[PET-OMat-S (machine-learned potential)] Al₂AsSb (No. 115), under biaxial strain of -2% in the (001) plane: lowest optical phonon at the zone centre (negative if imaginary) = 74.71 cm⁻¹
[PBEsol] 2H delafossite copper indium oxide: lowest optical phonon at the zone centre (negative if imaginary) = 36.92 cm⁻¹, mean lattice thermal conductivity at 300 K = 25.71 W/(m K), lattice thermal conductivity across the c axis at 300 K = 21.81 W/(m K), lattice thermal conductivity along the c axis at 300 K = 33.49 W/(m K), mean lattice thermal conductivity at 300 K with a single isotope of each element = 26.23 W/(m K)